We ran r²SCAN on Na2MnScS4 [P2/m] and found that its density of states at the Fermi energy is 0.18 per eV per atom. When tetragonal Bi1 La1 Pd2 Sn1 [P4/nmm] is calculated with r²SCAN, the density of states at the Fermi energy is 0.39 per eV per atom. We ran r²SCAN on NiPt9Al2 [P4/mmm] and found that its density of states at the Fermi energy is 0.90 per eV per atom. We ran r²SCAN on Sc5AsSe4 [Immm] and found that its density of states at the Fermi energy is 0.54 per eV per atom. We ran r²SCAN on tetragonal Ca2 Ir3 Pt1 Sn4 [P$\bar{4}$m2] and found that its density of states at the Fermi energy is 0.55 per eV per atom. When monoclinic Ag2 Mg8 Ru1 [C2/m] is calculated with r²SCAN, the density of states at the Fermi energy is 0.39 per eV per atom. We ran r²SCAN on Co2VAl [Fm-3m] and found that its density of states at the Fermi energy is 0.28 per eV per atom. When cubic Co1 Mn1 Nb1 Ru1 [F$\bar{4}$3m] is calculated with r²SCAN, the density of states at the Fermi energy is 0.26 per eV per atom. When HfRuIrIn [F-43m] is calculated with r²SCAN, the density of states at the Fermi energy is 0.084 per eV per atom. When tetragonal Am4 S7 [P$\bar{4}$2m] is calculated with r²SCAN, the density of states at the Fermi energy is 0.80 per eV per atom. When CuCo2Cr6Se12 [C2/m] is calculated with r²SCAN, the density of states at the Fermi energy is 0.23 per eV per atom. When orthorhombic Pd1 Sr1 [Cmcm] is calculated with r²SCAN, the density of states at the Fermi energy is 0.24 per eV per atom.